Calculated properties

Ba3PbO4 (Amm2) by DFT (PBEsol) => formation energy per atom -2.30 eV/atom
TaAsSe (Immm) by PET-MAD-S 1.6 (machine-learned potential) => formation energy per atom -0.67 eV/atom
Ti2Nb5 (C2/m) by MACE-MPA-0 (machine-learned potential) => formation energy per atom 0.02 eV/atom
Y3PdZn2 (P4/mmm) by r²SCAN+rVV10 (remark: doubtful: it includes the strain energy of another functional's geometry) => formation energy per atom -0.58 eV/atom